monoclinic ordered Ga0.4Al0.6As (Cm) was studied in PET-OMAD-S (machine-learned potential), where its incompressibility equals 66 GPa. tetragonal Pd5AuCu2 (I4/mmm) was studied in PET-OMAD-S (machine-learned potential), where its incompressibility equals 178 GPa.